First-principles data

Formula	Case	Method	Remark	ΔE_vac relative to the adsorbate-free surface [eV]
bare (10-10) face of AlN	reacted AlEt3 (split into C4H10Al (on Al and N) and C2H5 (on Al)), surface coverage 1.08 nm⁻²	r²SCAN on r²SCAN+rVV10 geometries	other products may be lower	-0.62
clean m-HfO2(-111)	intact adsorbed acetone, surface coverage 0.76 nm⁻²	r²SCAN on r²SCAN+rVV10 geometries	a bond of the surface opens	-0.21